formula; case; theory; remark; binding energy against the free atom (positive if bound) [eV]
single Rh adatom on α-cristobalite SiO2(101) with 2.4 OSiMe3 and 2.4 OH per nm²; unreacted with the surface; DFT-PBEsol; "the same calculation in r2SCAN+rVV10 missed its lab check; an atom lies within the surface; rests on an intact structure that is metastable against reacting with the surface"; 2.56
single Ni adatom on monolayer MoSe₂; unreacted with the surface; DFT-PBEsol; the same calculation in r2SCAN+rVV10 missed its lab check; 3.59
single Ru adatom on Si(111), with one CH3 on each top Si atom; unreacted with the surface; HSE06+D3(BJ)//r2SCAN+rVV10; "the same calculation in r2SCAN+rVV10 missed its lab check; may include a change of the surface itself; an atom lies within the surface"; 4.50
single Sb atom adsorbed on clean GaN(101̄0); unreacted with the surface; rev-vdW-DF2; the same calculation in r2SCAN+rVV10 missed its lab check; 2.44
a single Mo adatom on bare TaC(100); unreacted with the surface; r2SCAN+rVV10; this method missed its lab check; 3.00
single Rh atom adsorbed on clean ZrN(100); unreacted with the surface; RPBE; the same calculation in r2SCAN+rVV10 missed its lab check; 3.94
single W adatom on monolayer h-BN; unreacted with the surface; DFT-PBEsol; the same calculation in r2SCAN+rVV10 missed its lab check; 0.32
single In atom adsorbed on Ta(110); unreacted with the surface; r2SCAN+rVV10; this method missed its lab check; 3.17
single Al adatom on monolayer WSe₂; unreacted with the surface; DFT-PBEsol; the same calculation in r2SCAN+rVV10 missed its lab check; 1.24
Sb_1 on bare monoclinic HfO₂(1̄11); unreacted with the surface; rev-vdW-DF2; the same calculation in r2SCAN+rVV10 missed its lab check; 1.24
a single Ta adatom on bare WC(0001), ending in W; unreacted with the surface; RPBE; the same calculation in r2SCAN+rVV10 missed its lab check; 5.84
isolated Ir atom adsorbed on the basal plane of single-layer 1T-SnS₂; including any reaction with the surface; r2SCAN+rVV10; "this method missed its lab check; it reacts with the surface, and a lower structure may well be missing"; 5.68
single Ir adatom on monolayer MoTe₂; unreacted with the surface; r2SCAN+rVV10; this method missed its lab check; 3.44
single Mn adatom on unpassivated Ti-terminated TiN(111); unreacted with the surface; DFT-PBEsol; "the same calculation in r2SCAN+rVV10 missed its lab check; the slab's magnetism may be an artefact"; 3.46
single Cu atom adsorbed on clean TiC(100); unreacted with the surface; RPBE; the same calculation in r2SCAN+rVV10 missed its lab check; 1.80
single W atom adsorbed on clean RuO₂(110); including any reaction with the surface; DFT-PBEsol; "the same calculation in r2SCAN+rVV10 missed its lab check; it reacts with the surface, and a lower structure may well be missing; the slab's magnetism may be an artefact"; 10.17